Simulation summary

Y₅SbBi₄ (space group I4/m) by WC (remark: doubtful: it includes the strain energy of another functional's geometry) → E_f -1.02 eV/atom
Ba₄GaTaO₈ (space group Cmmm) by DFT (LDA) → E_f -3.08 eV/atom